| compound | symmetry | case | experiment | theory | remark | result |
|---|---|---|---|---|---|---|
| rhombohedral LaCuO$_{3}$ | - | manganese incorporated on the copper sublattice, substituted fraction x = 1/8 | - | r2SCAN meta-GGA | - | DOS near E$_{F}$ (about ±0.4 eV) 0.107 states/eV per atom; spin polarisation in the vicinity of the Fermi level 43.96 %; total spin moment m$_{s}$ of the cell 1.994 Bohr magnetons; largest local magnetic moment (spin contribution) 2.718 Bohr magnetons |
| ordered Sn$_{1.5}$Si$_{2.5}$GeC$_{3}$ | R3m, no. 160 | nitrogen incorporated on the carbon sublattice (site 3 of 6), dopant: N, 16.7% | - | HISS | - | DOS near E$_{F}$ (about ±0.4 eV) 0.187 states/eV per atom |
| Ti-Ir-Al compound TiIrAl$_{3}$ | Pm$\bar{3}$m, no. 221 | neutral hydrogen interstitial, 30 atoms per supercell | - | r2SCAN+rVV10 | - | DOS near E$_{F}$ (about ±0.4 eV) 0.573 states/eV per atom; spin polarisation in the vicinity of the Fermi level 59.56 %; total spin moment m$_{s}$ of the cell 7.235 Bohr magnetons; largest local magnetic moment (spin contribution) 0.955 Bohr magnetons |
| La$_{2}$SiO$_{5}$ | P2$_{1}$/c, no. 14 | niobium incorporated on the silicon sublattice, substituted fraction x = 1/4 | La2SiO5 (P21/c): optical gap 4.94 eV (undoped, indirect Tauc plot, diffuse reflectance) | DSH | doubtful | calculated max. energy gap near E$_{F}$ 3.309 eV |
| Sc-Ru-Fe compound Sc$_{4}$Ru$_{3}$Fe | I4/mmm, no. 139 | (100) slab, 8.9 Å thick layer | - | HSE06 hybrid DFT | doubtful: it includes the strain energy of another functional's geometry | E$_{surf}$ 1.94 J m⁻² |
| BaHAt | P4/nmm | (100) surface, 14.2 Å film | - | HSE06 hybrid DFT | - | ionization potential (IP) 5.01 eV |
| Pb4Sn3Se2Te5 | Cm | - | - | DFT-LDA | - | calculated E$_{gap}$ (HOMO-LUMO) 0.136 eV |
| Ti6TaIn5 | Cmmm | (010) surface, 6.6 Å film | - | DFT (PBEsol) | - | workfunction 4.36 eV |